| Compound | Symmetry | Theory | Result |
|---|---|---|---|
| Sc2(CN2)3 | R-3c | HSE | calculated least direct gap 4.75 eV; density 2.34 g/cm³; energy above competing phases -26 meV/atom |
| CeHfSbO6 | P312 | HSE | formation energy -2.81 eV/atom |
| Ni5Ge3 | C2/c | r²SCAN | bulk modulus 178 GPa |
| KWMo2Te3 | P2_1/m | r²SCAN | phonon-limited resistivity at 300 K along the best direction in r2SCAN 87.15 μΩ cm; ratio of the highest to the lowest resistivity by direction in r2SCAN 256.32; phonon-limited resistivity at 77 K by Ziman's formula in r2SCAN 42.46 μΩ cm; rise of the phonon-limited resistivity with temperature at 300 K in r2SCAN 0.359 % per K; Drude lifetime of the electrons at 300 K in r2SCAN 7.7 fs; plasma energy in r2SCAN 1.59 eV |
| KYCu2P2 | P-3m1 | r²SCAN+rVV10 | calculated band gap 0.00 eV |
| IrSCl | P6_3mc | vdW-DF-cx | formation energy -0.47 eV/atom |
| HgNbHS2 | P-6m2 | r²SCAN+rVV10 | calculated band gap 0.26 eV |
| Y3AuO | Cmcm | r²SCAN | mean ε2 of the transitions between bands from 800 to 2500 nm 26.7; mean absorption of a small sphere in water from 700 to 1350 nm 6.3 μm² per μm³; mean absorption of a small sphere in water from 400 to 700 nm 28.9 μm² per μm³ |